Calculated properties

## LiMgP (lithium magnesium phosphide) (F-43m), temperature: 300
Boltzmann equation in PET-MAD (on a structure that the potential relaxed and DFT didn't) results
Tr(κ_L)/3 at 300 K (BTE, ML interatomic potential): 13.80 W m⁻¹ K⁻¹
largest principal value of the lattice thermal conductivity tensor at 300 K (machine learning interatomic potential, phonon BTE): 13.80 W m⁻¹ K⁻¹
lattice thermal conductivity along the least conductive direction at 300 K (BTE, machine-learned potential): 13.8 W m⁻¹ K⁻¹
κ_L anisotropy (max/min) at 300 K from the phonon BTE with an ML potential: 1.00
orientation-averaged phonon thermal conductivity at 300 K excluding phonon-isotope scattering (BTE with MLIP force constants): 14.40 W m⁻¹ K⁻¹
average phonon linewidth as a percentage of frequency at 300 K from a BTE calculation with a machine learning potential (MLP): 1.0 %